HSE06+D3(BJ) gives CN₂OS₂ (P2₁2₁2₁) (at a pressure of 2 GPa) (remark: without LO-TO splitting) a top zone-centre optical mode of 2288 cm⁻¹.